Task: estimate the rev-vdW-DF2//r2SCAN+rVV10 result for the etch step (*O)3Si(OH) + H2O(g) → (*O)2Si(OH)2 + *OH (H2O breaking the Si-O back bond) on a-SiO$_2$ with a free-OH surface coverage of 1.4 groups/nm² (at the Si that starts bonded to O at 1.62, O at 1.63, O at 1.65 and O at 1.66 Å, whose 1.66 Å bond breaks, 1.45 nm² cell) (remark: not checked against measurements; one patch of a glass that a learned potential made; one site of one small amorphous model; the surface is metastable, as it has a lower form).
Answer: ΔE$_{ads}$ prior to reaction (< 0 when bound) -0.70 eV and E(product) − E(separated reactants) -1.47 eV

Task: estimate the HSE06-D3(BJ)//r2SCAN+rVV10 with a ωB97M-V cluster correction result for the etch step (*N)2(*NH)SiH + HCl(g) → (*N)(*NH)SiHCl + *NH (HCl breaking the Si-N back bond (to *N)) on β-Si3N4(0001) with 6.0 Si-H and 6.0 NH per nm² (1.50 nm² cell) (remark: not checked against measurements).
Answer: ΔE$_{ads}$ prior to reaction (< 0 when bound) -0.29 eV and E(product) − E(separated reactants) 0.88 eV

Task: estimate the r2SCAN+rVV10 result for the etch step (*Si)2(*SiH)Si• + HCl(g) → (*Si)2(*SiH)SiCl + H(g) (the dangling bond taking Cl from HCl) on Si(100)-(2×1), with one H on each dimer atom (1.18 nm² cell) (remark: not checked against measurements).
Answer: ΔE$_{ads}$ prior to reaction (< 0 when bound) -0.23 eV, ΔE$_{rxn}$ with reactants and products at infinite separation 0.31 eV, reaction energy ΔE$_r$ (free reactants to adsorbed products, desorption excluded) 0.29 eV and E$_{des}$ of the gaseous product 0.02 eV

Task: estimate the HSE06-D3(BJ)//r2SCAN+rVV10 result for the reaction BCl3(g) → BCl2* + Cl* (dissociative adsorption) at the two atoms of one dimer (bare Ge and bare Ge) on 2×1-reconstructed Ge(001), otherwise H-terminated (2.56 nm² cell) (remark: not checked against measurements).
Answer: adsorption energy of the reactant before it reacts (negative values mean binding) -0.88 eV and energy of the product relative to the separated reactants -1.73 eV

Task: estimate the rev-vdW-DF2//r2SCAN+rVV10 result for the reaction O-H* + In(acac)3 → O-In(acac)2* + Hacac (first ligand exchange) on hydroxylated α-Al2O3(0001), with 15.3 bridging OH per nm² (1.37 nm² cell) (remark: not checked against measurements).
Answer: ΔE$_{ads}$ of the pre-reaction complex (negative when bound) -1.72 eV, reaction energy with reactants and products at infinite separation -0.41 eV, energy of reaction ΔE$_r$ at the most favourable site studied (reactants and products both separated) -0.88 eV, energy of reaction with all products still adsorbed, relative to the isolated reactants -0.76 eV and energy required to desorb the gaseous product 0.35 eV

Task: estimate the rev-vdW-DF2//r2SCAN+rVV10 result for the etch step *TiCl2 + HF(g) → *TiCl2-F + H (on 1 O), where F is shared with Ti (HF splitting its H-F bond) on chlorinated (110) face of rutile-phase TiO$_2$ carrying 2.6 terminally bound and 2.6 bridge-bonded chlorine atoms per nm² (at a site where one Ti atom starts bonded to O at 1.83, O at 1.84, O at 1.96, O at 2.01, Cl at 2.47, Cl at 2.50 Å, 1.15 nm² cell) (remark: not checked against measurements; includes the strain of a crowded layer; sensitive to the slab's thickness).
Answer: ΔE$_{ads}$ before reaction (negative if bound) -0.80 eV